Simulation summary

According to r2SCAN+D3(BJ), As substituting for S (12-fold site) in PbCl2-type ThS2 (space group Pnma) (1 in 16) (remark: doubtful) has a net spin moment of the cell of 0.112 μB and a largest spin moment on one atom of 0.040 μB.

According to DFT (r2SCAN), Tl substituting for Hg in MnHg2S3 (space group I-4m2) (1 in 8) (remark: doubtful) has a net spin moment of the cell of 0.037 μB and a largest spin moment on one atom of 4.018 μB.

According to DFT (PBE), Ga substituting for Mn in MnZrO3 (space group R3c) (1 in 8) has a net spin moment of the cell of 4.002 μB and a largest spin moment on one atom of 3.951 μB.

According to DFT (PBE), Te substituting for Cl in Mg2PCl (space group R3m) (under +1.2% of biaxial strain in the (0001) plane (on the ordered crystal's own axes), 1 in 7) (remark: doubtful: the moment doesn't fit the electron count, so bands are partly filled on this k-mesh) has a net spin moment of the cell of 0.556 μB and a largest spin moment on one atom of 0.038 μB.

According to PW91, As substituting for S in Ga2SeS (space group P63mc) (under -1.5% of biaxial strain in the (0001) plane, 1 in 8) (remark: doubtful: the moment doesn't fit the electron count, so bands are partly filled on this k-mesh) has a net spin moment of the cell of 0.556 μB and a largest spin moment on one atom of 0.053 μB.

At the DFT (PBE) level, a neutral Sc monovacancy (V(Sc)) (site 3 of 3) in Sc5Y2N7 (space group R-3m, rhombohedral) (42 atoms/cell) (remark: doubtful: the moment doesn't fit the electron count, so bands are partly filled on this k-mesh) shows a net spin moment of the cell of 1.811 μB and a largest spin moment on one atom of 0.243 μB.

At the DFT (r2SCAN) level, Nb replacing Mo (Nb(Mo)) in MoO3-II (space group P21/m, monoclinic) (substituted fraction x = 1/8) (remark: doubtful) shows a net spin moment of the cell of 0.204 μB and a largest spin moment on one atom of 0.090 μB.

According to DFT (PBE), Sb substituting for Ge in GeSi5N8 (space group R-3m) (1 in 4) (remark: doubtful) has a net spin moment of the cell of 0.314 μB and a largest spin moment on one atom of 0.037 μB.

According to optB88-vdW+U, a neutral O self-interstitial (O(i)) in Cr3LiO8 (space group Pnnm, orthorhombic) (48 atoms/cell) (remark: not the ground state) has a net spin moment of the cell of 12 μB and a largest spin moment on one atom of 2.824 μB.

At the revTPSS level, In substituting for Zn (site 4 of 5) in Zn5S4Se (space group R3m) (1 in 20) (remark: doubtful: the moment doesn't fit the electron count, so bands are partly filled on this k-mesh) shows a net spin moment of the cell of 0.712 μB and a largest spin moment on one atom of 0.155 μB.

According to DFT (r2SCAN), Sb replacing Cd (Sb(Cd)) in CdGeO3 ilmenite (x_Sb = 25%) has a net spin moment of the cell of 0.965 μB and a largest spin moment on one atom of 0.154 μB.

At the RPBE level, As replacing Se (As(Se)) in Pb4S3Se (space group I4/mmm, tetragonal) (substituted fraction x = 1/4) (remark: doubtful) shows a net spin moment of the cell of 0.000 μB and a largest spin moment on one atom of 0.000 μB.

According to DFT (PBEsol), Ba replacing Y (Ba(Y)) (site 2 of 2) in InScY2N4 (space group Cm, monoclinic) (x_Ba = 25%) has a net spin moment of the cell of 1 μB and a largest spin moment on one atom of 0.271 μB.

According to DFT-LDA, a neutral P monovacancy (V(P)) in ZnCaPI (space group R3m, rhombohedral) (28 atoms/cell) (remark: doubtful) has a net spin moment of the cell of 0.313 μB and a largest spin moment on one atom of 0.046 μB.

At the DFT-LDA level, La replacing Ba (La(Ba)) in Ba2H3NO6 (space group P-62m, hexagonal) (substituted fraction x = 1/4) shows a net spin moment of the cell of 1 μB and a largest spin moment on one atom of 0.153 μB.

At the DFT (r2SCAN) level, a neutral Y interstitial in YScSiO5 (space group C2) (32-atom cell) shows a net spin moment of the cell of 1 μB and a largest spin moment on one atom of 0.381 μB.

At the DFT (PBEsol) level, a neutral Lu monovacancy (V(Lu)) in LuKF4 (space group R-3m, rhombohedral) (24 atoms/cell) shows a net spin moment of the cell of 1.001 μB and a largest spin moment on one atom of 0.530 μB.

According to DFT (PBE), a neutral In vacancy (site 1 of 2) in In2GaAlN4 (space group P3m1) (32-atom cell) has a net spin moment of the cell of 3 μB and a largest spin moment on one atom of 0.506 μB.

At the vdW-DF-cx level, Cl replacing S (Cl(S)) (site 3 of 4) in Ga3InS4 (space group P3m1, trigonal) (substituted fraction x = 1/16) (remark: doubtful: the moment doesn't fit the electron count, so bands are partly filled on this k-mesh) shows a net spin moment of the cell of 0.555 μB and a largest spin moment on one atom of 0.090 μB.

At the DFT (PBE) level, Zr replacing Y (Zr(Y)) in Ta2YLaO8 (space group C2, monoclinic) (substituted fraction x = 1/4) shows a net spin moment of the cell of 1 μB and a largest spin moment on one atom of 0.296 μB.

According to DFT (PBEsol), Sb replacing Si (Sb(Si)) (4-fold site) in Si3Se2O4 (space group C2, monoclinic) (substituted fraction x = 1/9) (remark: doubtful) has a net spin moment of the cell of 0.333 μB and a largest spin moment on one atom of 0.061 μB.

According to PBE+D3(BJ), Sn replacing Sb (Sn(Sb)) in SbSI (space group Pnma, orthorhombic) (substituted fraction x = 1/8) (remark: doubtful: the moment doesn't fit the electron count, so bands are partly filled on this k-mesh) has a net spin moment of the cell of 0.666 μB and a largest spin moment on one atom of 0.134 μB.

According to DFT (PBE), a neutral Be vacancy in BeZn3O4 (space group I-42m) (32-atom cell) has a net spin moment of the cell of 1.967 μB and a largest spin moment on one atom of 0.346 μB.

At the DFT (PBEsol) level, a neutral Zn monovacancy (V(Zn)) (site 2 of 2) in Zn3MgO4 (space group Amm2, orthorhombic) (32 atoms/cell) shows a net spin moment of the cell of 1.999 μB and a largest spin moment on one atom of 0.298 μB.